DFT results

lone Co adatom on the Ga-alloyed Al(111) surface, with Ga in 25% of top-layer sites by r2SCAN+rVV10 (remark: the adatom is metastable, as it's lower once it enters or rearranges the surface; functionals disagree on its spin; the added element's arrangement is assumed) -> energy change on swapping places with a surface atom -1.850 eV